DFT results

Crystal, Symmetry, System, Functional, Result
demicheleite-(Br) (BiSBr), Pnma, -, PBE+D3(BJ), distance from Br to its farthest first-shell neighbor 3.044 Å
Br2Cl3F3, Cm, +0.75% (001) biaxial strain, PBE+D3(BJ), distance from Br to its farthest first-shell neighbor 2.579 Å; lattice strain perpendicular to the (001) planes -0.514 %